| Formula | Symmetry | Case | Theory | Result |
|---|---|---|---|---|
| (100)-oriented tetragonal ordered Cd0.2Zn0.8Se surface | I-4m2, no. 119 | 8.1 Å thick film | PBEsol | surface energy γ 0.38 J m⁻² |
| monoclinic ordered NbBr2.5Cl1.5 | Cm, no. 8 | - | rev-vdW-DF2 | me* 1.90 m_0 |
| monoclinic ordered W0.5Mo0.5SSe | Cm, no. 8 | P-on-S substitution (next to 1 Mo and 2 W), 1/12 substitution | r²SCAN+D3(BJ) | length of lattice vector a 12.58 Å; b-axis length 3.247 Å; lattice constant c 5.624 Å; average of the 3 shortest interatomic distances from the doping site 2.419 Å; volume change per atom -0.916 % |
| (010)-oriented orthorhombic CoNiGeSi surface | Pmc21, no. 26 | 11.5 Å thick film | PBE | electronic density of states near the Fermi level (within about 0.2 eV) 0.355 states/eV per atom |